compound	space group	method	magnitude of the Hg quadrupole coupling constant [MHz]	highest NQR transition frequency for Hg [MHz]
KHgUBr6	P-31c	r2SCAN+U	7.63	3.82